Simulation summary

Q: What does hybrid DFT (HSE06) give for O interstitial in amorphous InGaZnO4 (cooling rate 3 K/ps) (peroxide-type site, coordination in charge state 0: O_a (Zn 2.05 Å, In 2.24 Å, In 2.26 Å), O_b (In 2.13 Å, In 2.17 Å)) (remark: a learned potential made the glass; not checked against measurements, and a related check on crystals missed; a single hole may be bound too weakly; one site in one model; includes a lasting rearrangement of the glass)?
A: The effective electron–electron correlation energy U is -1.05 eV.

Task: estimate the HISS result for near-interface C_Si in SiO2/4H-SiC (polar faces) (0.8 Å into the 4H-SiC from interface 1, the Si face, (0001), of 4H-SiC against SiO2, at a site bonded to 3 C + 1 O) (remark: one site in one model; includes a wider rearrangement of the stack; its depth differs with its charge; the same calculation in HSE06 missed its lab check).
Answer: effective correlation energy U_eff at charge state +1 -0.43 eV and effective correlation energy U_eff at charge state 0 2.79 eV